First-principles data

PBEsol ΔSCF on r²SCAN+rVV10 geometries gives an O atom (in C6H19N3OTa; bonded to H and Ta, and to Hf of the surface; donating an H bond to O) of the adsorbed product of the step O-Ta(NMe2)4* + H2O → O-Ta(NMe2)3(OH)* + HNMe2 (earlier: Ta(NMe2)5 binds at O-H and loses NMe2 as HNMe2) on hydroxylated m-HfO2(-111) slab with 2.3 singly coordinated and 2.3 bridge-bonded OH groups per nm² of surface (at a coverage of 0.76/nm²) (remark: its lab check passed, but had no case like this; the product may have lower forms) an O 1s BE (vs. E_vac of the adsorbate-free surface, one-point calibration to experiment) of 536.48 eV and an O 1s core-level shift with respect to the substrate line of 1.13 eV.